Simulation summary

Q: What does r2SCAN-D4//ωB97X-D3(BJ) give for the gas-phase dissociative ionization e⁻ + In(NHMe) → In⁺ + NHMe + 2 e⁻ (remark: not checked against measurements)?
A: The E_th (thermochemical, 0 K) is 8.47 eV.

Task: estimate the r2SCAN-D4//ωB97X-D3(BJ) result for the gas-phase dissociative ionization e⁻ + Co(MeCp)(CO) → Co(CO)⁺ + MeCp + 2 e⁻ (remark: not checked against measurements).
Answer: E_th (thermochemical, 0 K) 11.07 eV

Q: What does CCSD(T)//ωB97X-D3(BJ) give for the gas-phase dissociative ionization e⁻ + SiH(NMe2)2 → Si(NMe2)2 + H⁺ + 2 e⁻ (remark: not checked against measurements)?
A: The E_th (thermochemical, 0 K) is 15.42 eV.

Task: estimate the CCSD(T)//ωB97X-D3(BJ) result for the gas-phase dissociative ionization e⁻ + AlMe(OH)2 → Al(OH)2⁺ + CH3 + 2 e⁻ (remark: not checked against measurements; a structure keeps a stray imaginary mode).
Answer: E_th (thermochemical, 0 K) 10.84 eV

Task: estimate the PBE0-D3(BJ)//ωB97X-D3(BJ) result for dissociative electron attachment to gas-phase IrCl3(NH2) yielding IrCl2(NH2)⁻ + Cl (remark: not checked against measurements).
Answer: E_th (thermochemical, 0 K) 0.20 eV

Task: estimate the r2SCAN-D4//ωB97X-D3(BJ) result for the gas-phase ion-pair formation e⁻ + Ni(CO)3(OH2) → Ni(CO)2(OH2)⁻ (as loosely held pieces) + CO⁺ + e⁻ (remark: not checked against measurements; the double hybrid and the other functionals disagree).
Answer: E_th (thermochemical, 0 K) 14.68 eV

Q: What does PBE0-D3(BJ)//ωB97X-D3(BJ) give for the electron-induced cleavage of a free RuI2(CO)3 molecule into neutral RuI2(CO)2, the CO⁺ fragment ion and 2 outgoing electrons (remark: not checked against measurements)?
A: The E_th (thermochemical, 0 K) is 15.29 eV.

Task: estimate the CCSD(T)//ωB97X-D3(BJ) result for the gas-phase dissociative electron attachment e⁻ + RuS2 → RuS⁻ + S (remark: not checked against measurements; some of this molecule's thresholds have a large triples correction; a ground state's spin is unsure).
Answer: E_th (thermochemical, 0 K) 2.13 eV

Task: estimate the ωB97M-V//ωB97X-D3(BJ) result for the gas-phase dissociative ionization e⁻ + SiCl3(NEtMe) → SiCl3 + NEtMe⁺ (rearranged) + 2 e⁻ (remark: not checked against measurements).
Answer: E_th (thermochemical, 0 K) 9.39 eV

Task: estimate the B2GP-PLYP-D3(BJ)//ωB97X-D3(BJ) result for the gas-phase electron-impact dissociative ionization e + SnFBr3 → SnBr3⁺ + F + 2e (remark: not checked against measurements).
Answer: E_th (thermochemical, 0 K) 12.69 eV

Task: estimate the B2GP-PLYP-D3(BJ)//ωB97X-D3(BJ) result for the gas-phase dissociative electron attachment e⁻ + (CF3CO)2O → CF3CO2⁻ + CF3CO (parent molecule: trifluoroacetic anhydride) (remark: not checked against measurements).
Answer: E_th (thermochemical, 0 K) -0.61 eV

Task: estimate the CCSD(T)//ωB97X-D3(BJ) result for dissociative electron capture by gaseous ZrOBr2 to give ZrBr2 + O⁻ (remark: not checked against measurements).
Answer: E_th (thermochemical, 0 K) 6.33 eV

Task: estimate the CCSD(T)//ωB97X-D3(BJ) result for the O⁻ + Se(OH)2⁺ ion-pair channel of gas-phase SeO(OH)2 under electron impact (remark: not checked against measurements).
Answer: E_th (thermochemical, 0 K) 11.57 eV

Task: estimate the r2SCAN-D4//ωB97X-D3(BJ) result for dissociative electron attachment to gas-phase SiFBrI2 yielding SiFBrI⁻ + I (remark: not checked against measurements).
Answer: E_th (thermochemical, 0 K) 0.09 eV

Task: estimate the B2GP-PLYP-D3(BJ)//ωB97X-D3(BJ) result for the gas-phase ion-pair formation e⁻ + Rh(acac)(chd) → Rh(chd)⁺ + acac⁻ + e⁻ (acac: acetylacetonato, chd: 1,3-cyclohexadiene) (remark: not checked against measurements).
Answer: E_th (thermochemical, 0 K) 7.64 eV

Task: estimate the CCSD(T)//ωB97X-D3(BJ) result for the gas-phase dissociative ionization e⁻ + ZnH(SiMe3) → ZnH⁺ + SiMe3 + 2 e⁻ (remark: not checked against measurements).
Answer: E_th (thermochemical, 0 K) 10.82 eV

Q: What does CCSD(T)//ωB97X-D3(BJ) give for the gas-phase dissociative ionization e⁻ + ZrCl3(SMe) → ZrCl3 + SMe⁺ + 2 e⁻ (remark: not checked against measurements)?
A: The E_th (thermochemical, 0 K) is 12.82 eV.

Task: estimate the B2GP-PLYP-D3(BJ)//ωB97X-D3(BJ) result for the gas-phase ion-pair formation e⁻ + RhCp(CO)(PF3) → RhCp(CO)⁺ + PF3⁻ + e⁻ (remark: not checked against measurements).
Answer: E_th (thermochemical, 0 K) 9.87 eV

Q: What does CCSD(T)//ωB97X-D3(BJ) give for the gas-phase dissociative ionization e⁻ + OsOCl2 → OsOCl + Cl⁺ + 2 e⁻ (remark: not checked against measurements; some of this molecule's thresholds have a large triples correction; includes a large, rough spin-orbit shift)?
A: The E_th (thermochemical, 0 K) is 16.57 eV.

Task: estimate the B2GP-PLYP-D3(BJ)//ωB97X-D3(BJ) result for the Fe(CO)3 + F⁺ + 2e⁻ channel in the electron ionization of gas-phase FeF(CO)3 (remark: not checked against measurements; a ground state's spin is unsure; spin-contaminated).
Answer: E_th (thermochemical, 0 K) 21.27 eV

Q: What does CCSD(T)//ωB97X-D3(BJ) give for dissociative electron attachment to gas-phase FeBr(CO) yielding Fe(CO)⁻ + Br (remark: not checked against measurements)?
A: The E_th (thermochemical, 0 K) is 3.17 eV.

Q: What does B2GP-PLYP-D3(BJ)//ωB97X-D3(BJ) give for the gas-phase dissociative ionization e⁻ + c-C5F10 → C5F9 (SMILES F[C]1C(F)(F)C(F)(F)C(F)(F)C1(F)F) + F⁺ + 2 e⁻ (parent molecule: decafluorocyclopentane) (remark: this method's mean absolute error is over its lab check's limit)?
A: The E_th (thermochemical, 0 K) is 22.04 eV.

Task: estimate the r2SCAN-D4//ωB97X-D3(BJ) result for the gas-phase dissociative electron attachment e⁻ + HfI(NMe2)3 → Hf(NMe2)3 + I⁻ (remark: not checked against measurements).
Answer: E_th (thermochemical, 0 K) 1.23 eV

Task: estimate the PBE0-D3(BJ)//ωB97X-D3(BJ) result for the gas-phase dissociative ionization e⁻ + SiCl2(OtBu) → SiCl2 + OtBu⁺ (rearranged) + 2 e⁻ (remark: not checked against measurements).
Answer: E_th (thermochemical, 0 K) 9.03 eV

Task: estimate the r2SCAN-D4//ωB97X-D3(BJ) result for the gas-phase dissociative electron attachment e⁻ + La(NH2)3 → La(NH2)2 + NH2⁻ (remark: not checked against measurements).
Answer: E_th (thermochemical, 0 K) 3.31 eV

Q: What does PBE0-D3(BJ)//ωB97X-D3(BJ) give for the gas-phase dissociative ionization e⁻ + AlMe(NCO) → Al(NCO) + CH3⁺ + 2 e⁻ (remark: not checked against measurements)?
A: The E_th (thermochemical, 0 K) is 11.62 eV.

Q: What does ωB97M-V//ωB97X-D3(BJ) give for the gas-phase dissociative ionization e⁻ + Si(O)HBr → Si(O)H⁺ (rearranged) + Br + 2 e⁻ (remark: not checked against measurements)?
A: The E_th (thermochemical, 0 K) is 9.70 eV.

Task: estimate the CCSD(T)//ωB97X-D3(BJ) result for the I⁻ + MnI⁺ ion-pair channel of gas-phase MnI2 under electron impact (remark: not checked against measurements).
Answer: E_th (thermochemical, 0 K) 7.88 eV

Task: estimate the ωB97M-V//ωB97X-D3(BJ) result for the gas-phase electron-impact dissociative ionization e + MoO2H → MoO2⁺ + H + 2e (remark: not checked against measurements).
Answer: E_th (thermochemical, 0 K) 11.66 eV

Task: estimate the CCSD(T)//ωB97X-D3(BJ) result for the gas-phase dissociative ionization e⁻ + GeCl3I → GeCl2I⁺ + Cl + 2 e⁻ (remark: not checked against measurements).
Answer: E_th (thermochemical, 0 K) 11.79 eV

Task: estimate the B2GP-PLYP-D3(BJ)//ωB97X-D3(BJ) result for the gas-phase dissociative electron attachment e⁻ + Hf(NMe2) → Hf + NMe2⁻ (remark: not checked against measurements; an atom's spin-orbit lowering may be too small).
Answer: E_th (thermochemical, 0 K) 3.57 eV

Q: What does r2SCAN-D4//ωB97X-D3(BJ) give for the gas-phase dissociative ionization e⁻ + EtPO3H2 → CH3CH2P(O)OH + OH⁺ + 2 e⁻ (parent molecule: ethylphosphonic acid) (remark: not checked against measurements)?
A: The E_th (thermochemical, 0 K) is 17.85 eV.